Compound & Symmetry & Theory & Result \\
\hline
BeMnAlO₄ & P2₁/c, monoclinic & r2SCAN+U & density 4.15 g/cm³ \\
Ni$_2$SnTa & Fm$\bar{3}$m & r2SCAN & shear modulus 53 GPa; Young's modulus 145 GPa \\
AgEuPt$_4$ & F$\bar{4}$3m & r2SCAN & bulk modulus 165 GPa \\
CoGa$_4$Li$_2$ & P4/mmm & r2SCAN & net magnetic moment 0.00 μB per atom \\